First-principles data

Calculations on an Al-site vacancy in theta-alumina (space group C2/m) (charge -2, spin 1/2, on the Al site with 4 O at a mean 1.77 Å, about Cs symmetry, nucleus: O with 4 Al at 1.80 to 2.07 Å, 2.62 Å from the atom with the most spin, mean of 2 alike) with PBEsol on HSE06 geometries yield an isotropic ¹⁷O hyperfine coupling a of -4.65 MHz, an axial ¹⁷O hyperfine coupling b (A∥ = a + 2b) of -7.25 MHz, a quadrupole coupling eQVzz/h of ¹⁷O of -0.87 MHz and a net spin on the atom (in its Voronoi cell) of 0.042 electrons. With PBEsol on HSE06 geometries, we obtain for interstitial F neighboring interstitial H in α-quartz silica (space group P3_221) (charge +1, spin 1/2, about C1 symmetry, nucleus: O with 2 Si at 1.62 Å, 2.86 Å from the atom with the most spin) (remark: HSE06, which gave the structure, may spread the hole too far) an isotropic ¹⁷O hyperfine coupling a of -4.91 MHz, an axial ¹⁷O hyperfine coupling b (A∥ = a + 2b) of -4.32 MHz, a quadrupole coupling eQVzz/h of ¹⁷O of -5.03 MHz and a net spin on the atom (in its Voronoi cell) of 0.026 electrons. Calculations on As incorporated on the Hf sublattice in m-hafnium oxide (charge 0, spin 1/2, about C1 symmetry, nucleus: O with 1 As at 1.80 Å and 2 Hf at 2.16 to 2.21 Å, 1.8 Å from the atom with the most spin) with r2SCAN on HSE06 geometries (remark: this charge is never the stable one; in a test radical the isotropic part was over 25% off the all-electron value) yield an isotropic ¹⁷O hyperfine coupling a of -47.4 MHz and an axial ¹⁷O hyperfine coupling b (A∥ = a + 2b) of -16.2 MHz. With r2SCAN on HSE06 geometries, we obtain for Mn incorporated on the In sublattice in bixbyite indium oxide (space group Ia-3) (charge 0, spin 2, on the In site with 6 O at a mean 2.19 Å, about C2 symmetry, nucleus: O with 3 In at 2.10 to 2.18 Å and 1 Mn at 2.30 Å, 2.3 Å from the atom with the most spin, mean of 2 alike) (remark: in a test radical the isotropic part was over 25% off the all-electron value) an isotropic ¹⁷O hyperfine coupling a of -14.0 MHz and an axial ¹⁷O hyperfine coupling b (A∥ = a + 2b) of -2.38 MHz. Calculations on an O-site vacancy neighboring interstitial H in A-type lanthanum oxide (charge -2, spin 3/2, on the O site with 4 La at a mean 2.39 Å, about C3v symmetry, nucleus: O with 4 La at 2.33 to 2.43 Å, 4.65 Å from the atom with the most spin, mean of 6 alike) with DD-PBE0 on HSE06 geometries (remark: the ground state is unsure) yield an isotropic ¹⁷O hyperfine coupling a of -0.58 MHz, an axial ¹⁷O hyperfine coupling b (A∥ = a + 2b) of -0.59 MHz, a quadrupole coupling eQVzz/h of ¹⁷O of 0.60 MHz and a net spin on the atom (in its Voronoi cell) of 0.044 electrons. Calculations on N on O's site next to a vacancy of O in rutile GeO2 (space group P42/mnm) (charge +2, spin 1/2, about C2v symmetry, nucleus: O with 3 Ge at 1.88 to 1.92 Å, 2.58 Å from the atom with the most spin, mean of 4 alike) with DD-PBE0 on HSE06 geometries yield an isotropic ¹⁷O hyperfine coupling a of -7.26 MHz, an axial ¹⁷O hyperfine coupling b (A∥ = a + 2b) of -4.84 MHz, a quadrupole coupling eQVzz/h of ¹⁷O of 7.68 MHz and a net spin on the atom (in its Voronoi cell) of 0.023 electrons. Calculations on an oxygen divacancy in HfSiO4 (hafnium silicate) (space group I4_1/amd) (charge +1, spin 1/2, about C2v symmetry, nucleus: O with 1 Si at 1.63 Å and 2 Hf at 2.03 to 2.28 Å, 5.48 Å from the atom with the most spin, mean of 2 alike) with r2SCAN on HSE06 geometries (remark: in a test radical the isotropic part was over 25% off the all-electron value) yield an isotropic ¹⁷O hyperfine coupling a of -7.04 MHz and an axial ¹⁷O hyperfine coupling b (A∥ = a + 2b) of -0.57 MHz. Calculations on Mg on Zn's site next to interstitial O in InGaZnO4 (space group P2/m) (Ga and Zn ordered in rows, charge +1, spin 1/2, about Cs symmetry, nucleus: O with 1 O at 1.33 Å, 1 Mg at 2.12 Å and 1 In at 2.23 Å, part of the defect and with the most spin, mean of 2 alike) with PBEsol on HSE06 geometries yield an isotropic ¹⁷O hyperfine coupling a of -18.1 MHz, an axial ¹⁷O hyperfine coupling b (A∥ = a + 2b) of -69.3 MHz and a net spin on the atom (in its Voronoi cell) of 0.397 electrons. Calculations on C incorporated on the Si sublattice neighboring O incorporated on the N sublattice in β-silicon nitride (charge -2, spin 1/2, on the N site with 3 Si at a mean 1.74 Å, about C1 symmetry, nucleus: O with 2 Si at 1.59 to 1.64 Å, part of the defect, 2.4 Å from the atom with the most spin) with HSE06 yield an isotropic ¹⁷O hyperfine coupling a of -26.9 MHz, an axial ¹⁷O hyperfine coupling b (A∥ = a + 2b) of -4.31 MHz, a quadrupole coupling eQVzz/h of ¹⁷O of -5.08 MHz, a field-gradient asymmetry η of 0.66, a net spin on the atom (in its Voronoi cell) of 0.029 electrons and a net s spin on the atom (in its PAW sphere) of 0.003 electrons. Calculations on La on Hf's site in HfZrO4 (space group Pc) (polar orthorhombic phase, Hf and Zr in alternate (001) planes, charge +1, spin 1, about C1 symmetry, nucleus: O with 1 Hf at 2.01 Å, 1 Zr at 2.15 Å, 1 O at 2.31 Å and 1 La at 2.49 Å, 2.31 Å from the atom with the most spin) with PBEsol on HSE06 geometries (remark: a lower, rearranged state exists; the defect's images may have set the spin's place) yield an isotropic ¹⁷O hyperfine coupling a of -13.4 MHz, an axial ¹⁷O hyperfine coupling b (A∥ = a + 2b) of -25.3 MHz, a quadrupole coupling eQVzz/h of ¹⁷O of -4.89 MHz and a net spin on the atom (in its Voronoi cell) of 0.330 electrons. Calculations on Au incorporated on the Zn sublattice in B4 zinc oxide (charge 0, spin 1/2, about Cs symmetry, nucleus: O with 3 Zn at 1.92 Å, 2.53 Å from the atom with the most spin) with DD-PBE0 on HSE06 geometries yield an isotropic ¹⁷O hyperfine coupling a of -5.33 MHz, an axial ¹⁷O hyperfine coupling b (A∥ = a + 2b) of -3.94 MHz, a quadrupole coupling eQVzz/h of ¹⁷O of 1.95 MHz and a net spin on the atom (in its Voronoi cell) of 0.020 electrons. Calculations on C incorporated on the O sublattice in periclase (magnesium oxide) (charge +3, spin 1/2, about Cs symmetry, nucleus: O with 6 Mg at 1.90 to 2.20 Å, 3.09 Å from the atom with the most spin, mean of 2 alike) with HSE06 (remark: this charge is never the stable one) yield an isotropic ¹⁷O hyperfine coupling a of -2.42 MHz, an axial ¹⁷O hyperfine coupling b (A∥ = a + 2b) of -1.45 MHz, a quadrupole coupling eQVzz/h of ¹⁷O of 0.69 MHz, a field-gradient asymmetry η of 0.58, a net spin on the atom (in its Voronoi cell) of 0.007 electrons and a net p spin on the atom (in its PAW sphere) of 0.006 electrons. With DD-PBE0 on HSE06 geometries, we obtain for Ge incorporated on the Zr sublattice in baddeleyite (zirconia) (charge +1, spin 1/2, about C1 symmetry, nucleus: O with 1 Ge at 1.88 Å and 2 Zr at 2.15 to 2.28 Å, 2.62 Å from the atom with the most spin) an isotropic ¹⁷O hyperfine coupling a of -2.90 MHz, an axial ¹⁷O hyperfine coupling b (A∥ = a + 2b) of -7.04 MHz, a quadrupole coupling eQVzz/h of ¹⁷O of -5.26 MHz and a net spin on the atom (in its Voronoi cell) of 0.038 electrons. With r2SCAN on HSE06 geometries, we obtain for Zn incorporated on the Ga sublattice in monoclinic gallium oxide (charge +1, spin 1, on the Ga site with 4 O at a mean 1.84 Å, about Cs symmetry, nucleus: O with 2 Ga at 1.91 to 2.04 Å and 1 Zn at 2.01 Å, with the most spin, mean of 2 alike) (remark: in a test radical the isotropic part was over 25% off the all-electron value) an isotropic ¹⁷O hyperfine coupling a of -49.0 MHz and an axial ¹⁷O hyperfine coupling b (A∥ = a + 2b) of -49.2 MHz. Calculations on C incorporated on the N sublattice neighboring a N-site vacancy in sinoite (disilicon dinitride oxide) (charge -1, spin 1/2, about C1 symmetry, nucleus: O with 2 Si at 1.62 to 1.64 Å, 1.64 Å from the atom with the most spin) with r2SCAN on HSE06 geometries (remark: in a test radical the isotropic part was over 25% off the all-electron value) yield an isotropic ¹⁷O hyperfine coupling a of -34.7 MHz and an axial ¹⁷O hyperfine coupling b (A∥ = a + 2b) of -6.58 MHz.